First-principles data

- Si_1 on Os(0001): RPBE (remark: not checked against measurements) E<sub>ads</sub> (vs. isolated atom, negative = bound) -5.198 eV
- a single Ni adatom on Ti(0001) under 1.5% of biaxial tension: DFT-PBEsol (remark: the same calculation in r2SCAN+rVV10 missed its lab check on metal adatoms; the adatom is metastable, as it's lower once it enters or rearranges the surface) E<sub>ads</sub> (vs. isolated atom, negative = bound) -5.581 eV